| Crystal | Space group | Theory | Heat of formation [eV per atom] |
|---|---|---|---|
| RuPd2Ni3Si3 | Amm2 | PBEsol | -0.63 |